DFT results

HSE06@PBE gives wurtzite ZnS a computed band gap of 3.48 eV. Experiment gives it a band gap of 3.91 eV (2H, 2 K, gap at Gamma).
HSE06+D4 gives the (101) surface of defect stannite ZnGa2S4 (13.9 Å film) an electron affinity of 3.91 eV.